We ran ωB97M-V/SMD//B3LYP-D4 on the transition state in the aqueous oxidation of the Ge-H bond of GeH2(SiH3)-H (a cluster model of SiGe) by H2SO5 (3 further explicit waters, etchant at 1 mol/L, its parts already together, one-step oxidation; at this point: Ge-O forms, H-O forms, Ge-H breaks, O-O breaks and H transfer) (remark: probably too high, as this functional overestimates saddles with a long O-O bond) and found that its Wiberg bond order (WBO) of the germanium–hydrogen bond to the leaving group is 0.68, its net atomic charge of the germanium centre from intrinsic atomic orbitals is 0.28 e, its IAO-derived partial atomic charge on the H being displaced is 0.01 e and its Wiberg bond order (WBO) of the forming germanium–oxygen bond is 0.11.